compound  symmetry  functional  remark  result
Ag2CdSiS4  I-42m  r2SCAN + spin-orbit coupling  -  thermopower of the undoped material at 900 K assuming DOS-proportional scattering -764 uV/K
Sb2TeSe2  R3m  HSE06 + spin-orbit coupling  -  thermopower of the undoped material at 300 K assuming DOS-proportional scattering -80 uV/K; thermopower of the undoped material at 600 K assuming DOS-proportional scattering -132 uV/K; thermopower of the undoped material at 900 K assuming DOS-proportional scattering -133 uV/K
Cu2HfTe3  C2/m  HSE06 + spin-orbit coupling  -  thermopower of the undoped material at 300 K assuming DOS-proportional scattering 605 uV/K; thermopower of the undoped material at 600 K assuming DOS-proportional scattering 289 uV/K; thermopower of the undoped material at 900 K assuming DOS-proportional scattering 173 uV/K
BaAl2As2  No. 14  r2SCAN + spin-orbit coupling  The undoped crystal's own electrons and holes change the coefficient by 10 μV/K or more up to 10¹⁸ per cm³ at 900 K, and the second set's often at heavier doping and lower temperature too. Those values hang on the gap, and on giving electrons and holes the same relaxation time. r2SCAN usually makes a gap too narrow. HSE06 gives these bands a gap of 1.51 eV  thermopower of the undoped material at 600 K assuming DOS-proportional scattering -458 uV/K; thermopower of the undoped material at 900 K assuming DOS-proportional scattering -262 uV/K
Rb2Ba3Cu2Sb2S10  No. 12  r2SCAN + spin-orbit coupling  The undoped crystal's own electrons and holes change the coefficient by 10 μV/K or more up to 10¹⁸ per cm³ at 900 K, and the second set's often at heavier doping and lower temperature too. Those values hang on the gap, and on giving electrons and holes the same relaxation time. r2SCAN usually makes a gap too narrow. HSE06 gives these bands a gap of 2.30 eV  thermopower of the undoped material at 900 K assuming DOS-proportional scattering -426 uV/K
BiTeSe  C2/m  HSE06 + spin-orbit coupling  -  thermopower of the undoped material at 300 K assuming DOS-proportional scattering 28 uV/K; thermopower of the undoped material at 600 K assuming DOS-proportional scattering -29 uV/K; thermopower of the undoped material at 900 K assuming DOS-proportional scattering -41 uV/K
LiBeSb  No. 186  HSE06 + spin-orbit coupling  -  thermopower of the undoped material at 600 K assuming DOS-proportional scattering 736 uV/K; thermopower of the undoped material at 900 K assuming DOS-proportional scattering 492 uV/K
AgInP2Se6  P-31c  HSE06 + spin-orbit coupling  -  thermopower of the undoped material at 900 K assuming DOS-proportional scattering -758 uV/K
ordered Ge0.3125Si0.6875  No. 1  r2SCAN + spin-orbit coupling  The undoped crystal's own electrons and holes change the coefficient by 10 μV/K or more up to 10¹⁹ per cm³ at 900 K, and the second set's often at heavier doping and lower temperature too. Those values hang on the gap, and on giving electrons and holes the same relaxation time. r2SCAN usually makes a gap too narrow. HSE06 gives these bands a gap of 1.03 eV  thermopower of the undoped material at 600 K assuming DOS-proportional scattering 129 uV/K; thermopower of the undoped material at 900 K assuming DOS-proportional scattering 101 uV/K
Tl2HgSnTe4  No. 121  HSE06 + spin-orbit coupling  -  thermopower of the undoped material at 300 K assuming DOS-proportional scattering -385 uV/K; thermopower of the undoped material at 600 K assuming DOS-proportional scattering -218 uV/K; thermopower of the undoped material at 900 K assuming DOS-proportional scattering -149 uV/K
Pd5InAs  P4/mmm  r2SCAN + spin-orbit coupling  The undoped crystal's own electrons and holes change the coefficient by 10 μV/K or more up to 10²⁰ per cm³ at 300 K, up to 10²¹ at 600 K and up to 10²¹ at 900 K, and the second set's often at heavier doping and lower temperature too. Those values, of which some even have their sign reversed, hang on the overlap, and on giving electrons and holes the same relaxation time. r2SCAN can close a real gap  thermopower of the undoped material at 300 K assuming DOS-proportional scattering 5 uV/K; thermopower of the undoped material at 600 K assuming DOS-proportional scattering 12 uV/K; thermopower of the undoped material at 900 K assuming DOS-proportional scattering 15 uV/K
tetragonal TmAgTe2  -  hybrid DFT (HSE06)  -  thermopower of the undoped material at 900 K assuming DOS-proportional scattering 540 uV/K
L21 Fe2NbAl  -  r2SCAN + spin-orbit coupling  The undoped crystal's own electrons and holes change the coefficient by 10 μV/K or more up to 10¹⁸ per cm³ at 600 K and up to 10²⁰ at 900 K, and the second set's often at heavier doping and lower temperature too. Those values hang on the gap, and on giving electrons and holes the same relaxation time  thermopower of the undoped material at 300 K assuming DOS-proportional scattering -170 uV/K; thermopower of the undoped material at 600 K assuming DOS-proportional scattering 126 uV/K; thermopower of the undoped material at 900 K assuming DOS-proportional scattering 124 uV/K
molybdenum disulfide (MoS2)  No. 187  r2SCAN + spin-orbit coupling  -  thermopower of the undoped material at 900 K assuming DOS-proportional scattering 501 uV/K
rocksalt lanthanum arsenide  -  r2SCAN + spin-orbit coupling  The undoped crystal's own electrons and holes change the coefficient by 10 μV/K or more up to 10¹⁹ per cm³ at 300 K, up to 10²⁰ at 600 K and up to 10²⁰ at 900 K, and the second set's often at heavier doping and lower temperature too. Those values, of which some even have their sign reversed, hang on the overlap, and on giving electrons and holes the same relaxation time. r2SCAN can close a real gap. HSE06 gives these bands no gap  thermopower of the undoped material at 300 K assuming DOS-proportional scattering -63 uV/K; thermopower of the undoped material at 600 K assuming DOS-proportional scattering -61 uV/K; thermopower of the undoped material at 900 K assuming DOS-proportional scattering -63 uV/K
germanium triphosphide (GeP3)  No. 166  r2SCAN + spin-orbit coupling  The undoped crystal's own electrons and holes change the coefficient by 10 μV/K or more up to 10²¹ per cm³ at 300 K, up to 10²¹ at 600 K and up to 10²¹ at 900 K, and the second set's often at heavier doping and lower temperature too. Those values hang on the overlap, and on giving electrons and holes the same relaxation time. r2SCAN can close a real gap. HSE06 gives these bands no gap  thermopower of the undoped material at 300 K assuming DOS-proportional scattering 6 uV/K; thermopower of the undoped material at 600 K assuming DOS-proportional scattering 11 uV/K; thermopower of the undoped material at 900 K assuming DOS-proportional scattering 14 uV/K
lanthanum ditelluride (LaTe2)  No. 28  HSE06 + spin-orbit coupling  -  thermopower of the undoped material at 300 K assuming DOS-proportional scattering 53 uV/K; thermopower of the undoped material at 600 K assuming DOS-proportional scattering 95 uV/K; thermopower of the undoped material at 900 K assuming DOS-proportional scattering 106 uV/K
ZnWN2  P63/mmc  r2SCAN + spin-orbit coupling  The undoped crystal's own electrons and holes change the coefficient by 10 μV/K or more up to 10¹⁸ per cm³ at 600 K and up to 10¹⁹ at 900 K, and the second set's often at heavier doping and lower temperature too. Those values, of which some even have their sign reversed, hang on the gap, and on giving electrons and holes the same relaxation time. r2SCAN usually makes a gap too narrow. HSE06 gives these bands a gap of 0.95 eV  thermopower of the undoped material at 300 K assuming DOS-proportional scattering 411 uV/K; thermopower of the undoped material at 600 K assuming DOS-proportional scattering 231 uV/K; thermopower of the undoped material at 900 K assuming DOS-proportional scattering 173 uV/K
uranium trioxide (UO3)  No. 221  r2SCAN + spin-orbit coupling  The undoped crystal's own electrons and holes change the coefficient by 10 μV/K or more up to 10¹⁸ per cm³ at 900 K, and the second set's often at heavier doping and lower temperature too. Those values hang on the gap, and on giving electrons and holes the same relaxation time. r2SCAN usually makes a gap too narrow. HSE06 gives these bands a gap of 2.39 eV  thermopower of the undoped material at 600 K assuming DOS-proportional scattering 870 uV/K; thermopower of the undoped material at 900 K assuming DOS-proportional scattering 605 uV/K
Ba2ZnSbN  No. 11  r2SCAN + spin-orbit coupling  The undoped crystal's own electrons and holes change the coefficient by 10 μV/K or more up to 10¹⁸ per cm³ at 600 K and up to 10¹⁹ at 900 K, and the second set's often at heavier doping and lower temperature too. Those values hang on the gap, and on giving electrons and holes the same relaxation time. r2SCAN usually makes a gap too narrow. HSE06 gives these bands a gap of 0.96 eV  thermopower of the undoped material at 300 K assuming DOS-proportional scattering 941 uV/K; thermopower of the undoped material at 600 K assuming DOS-proportional scattering 493 uV/K; thermopower of the undoped material at 900 K assuming DOS-proportional scattering 352 uV/K
ScIr3Si7  No. 167  HSE06 + spin-orbit coupling  -  thermopower of the undoped material at 300 K assuming DOS-proportional scattering 71 uV/K; thermopower of the undoped material at 600 K assuming DOS-proportional scattering 58 uV/K; thermopower of the undoped material at 900 K assuming DOS-proportional scattering 50 uV/K
LaAuTeS  No. 166  r2SCAN + spin-orbit coupling  The undoped crystal's own electrons and holes change the coefficient by 10 μV/K or more up to 10¹⁹ per cm³ at 300 K, up to 10²⁰ at 600 K and up to 10²⁰ at 900 K, and the second set's often at heavier doping and lower temperature too. Those values, of which some even have their sign reversed, hang on the gap, and on giving electrons and holes the same relaxation time. r2SCAN can close a real gap  thermopower of the undoped material at 300 K assuming DOS-proportional scattering -101 uV/K; thermopower of the undoped material at 600 K assuming DOS-proportional scattering -102 uV/K; thermopower of the undoped material at 900 K assuming DOS-proportional scattering -87 uV/K
Ca4BiSbO  No. 107  HSE06 + spin-orbit coupling  -  thermopower of the undoped material at 600 K assuming DOS-proportional scattering -266 uV/K; thermopower of the undoped material at 900 K assuming DOS-proportional scattering -214 uV/K
rubidium hexaiodostannate (Rb2SnI6)  No. 225  HSE06 + spin-orbit coupling  -  thermopower of the undoped material at 300 K assuming DOS-proportional scattering -928 uV/K; thermopower of the undoped material at 600 K assuming DOS-proportional scattering -486 uV/K; thermopower of the undoped material at 900 K assuming DOS-proportional scattering -333 uV/K